Calculated properties

According to r2SCAN, the (001) surface of Ti2Sn (Cmcm) (4.4 Å film) has a DOS within ~0.2 eV of E_F of 1.339 states/eV per atom.
At the BEEF-vdW level, BaTiRhP₂ (I4̄m2) shows a DOS within ~0.2 eV of E_F of 0.446 states/eV per atom.
According to HSE06, SrCo₂GeP (I4mm) has a DOS within ~0.2 eV of E_F of 0.279 states/eV per atom.
According to HSE06, Ti₃SiC (001) (Pnma) (11.8-Å-thick slab) has a DOS within ~0.2 eV of E_F of 0.531 states/eV per atom.
At the LDA level, Nb₂IrPd (110) (P4/mmm) (6.0-Å-thick slab) shows a DOS within ~0.2 eV of E_F of 0.893 states/eV per atom.
According to WC, the (101) surface of Ta2Al (I4/mcm) (13.9 Å film) has a DOS within ~0.2 eV of E_F of 0.794 states/eV per atom.
At the PBEsol level, Ca₂LaAg₂Ge₂ (112̄0) (R3̄m) (4.6-Å-thick slab) shows a DOS within ~0.2 eV of E_F of 0.632 states/eV per atom.
According to r2SCAN+D3(BJ), a sheet of PdF4 (Cmce) (2 layers) has a DOS within ~0.2 eV of E_F of 0.447 states/eV per atom.
At the PBEsol level, TaNbSn (100) (I4mm) (8.8-Å-thick slab) shows a DOS within ~0.2 eV of E_F of 0.688 states/eV per atom.
At the rVV10 level, LaRhAsF (101) (P4/nmm) (10.9-Å-thick slab) shows a DOS within ~0.2 eV of E_F of 0.365 states/eV per atom.
According to HSE06, TaCo₃ (0001) (P6₃/mmc) (8.2-Å-thick slab) has a DOS within ~0.2 eV of E_F of 0.184 states/eV per atom, a spin polarization near the Fermi level of -23.88 % and a largest local magnetic moment (spin contribution) of 1.612 Bohr magnetons.
At the PBEsol level, Fe₄Co (0001) (P3̄m1) (19.2-Å-thick slab) shows a DOS within ~0.2 eV of E_F of 1.456 states/eV per atom.
According to HSE06, FeGaGe (010) (Fddd) (6.4-Å-thick slab) has a DOS within ~0.2 eV of E_F of 0.257 states/eV per atom, a spin polarization near the Fermi level of -7.54 % and a largest local magnetic moment (spin contribution) of 2.847 Bohr magnetons.
According to BEEF-vdW, the (11-20) surface of Ir2CoZn (R3m) (8.1 Å film) has a DOS within ~0.2 eV of E_F of 1.040 states/eV per atom, a spin polarization near the Fermi level of -23.58 % and a largest local magnetic moment (spin contribution) of 1.835 Bohr magnetons.
According to rMS-RPBEl, TaSn (001) (P2₁3) (13.5-Å-thick slab) has a DOS within ~0.2 eV of E_F of 0.488 states/eV per atom.
At the r2SCAN+D3(BJ)-ATM level, Y₃ScAg₂ (101) (P4/mmm) (17.0-Å-thick slab) shows a DOS within ~0.2 eV of E_F of 0.993 states/eV per atom.
At the HSE06 level, Rh₅CuAl₄ (110) (P4/mmm) (8.4-Å-thick slab) shows a DOS within ~0.2 eV of E_F of 0.287 states/eV per atom.
According to LDA, Mg₅In₄Al (110) (P4/mmm) (6.8-Å-thick slab) has a DOS within ~0.2 eV of E_F of 0.484 states/eV per atom.
According to HSE06, SrMg2Ag2Sn2 (R-3m) has a DOS within ~0.2 eV of E_F of 0.200 states/eV per atom.
At the HSE06 level, NiAgCu₂Al₆ (010) (Cm) (4.1-Å-thick slab) (remark: doubtful) shows a DOS within ~0.2 eV of E_F of 0.314 states/eV per atom.
According to r2SCAN+D3(BJ), a 2D form of PtTa₂Se₆ (C2/m) (1-layer) has a DOS within ~0.2 eV of E_F of 0.152 states/eV per atom.
At the r2SCAN level, SrRuFeGe₂ (I4̄m2) shows a DOS within ~0.2 eV of E_F of 0.396 states/eV per atom, a spin polarization near the Fermi level of -13.83 % and a largest local magnetic moment (spin contribution) of 2.659 Bohr magnetons.
At the vdW-DF2 level, Nb₆Ni₇ μ phase (101̄1) (12.4-Å-thick slab) shows a DOS within ~0.2 eV of E_F of 1.154 states/eV per atom.
At the LDA level, the (001) surface of Ca2Ni (Cmcm) (9.9 Å film) shows a DOS within ~0.2 eV of E_F of 0.712 states/eV per atom.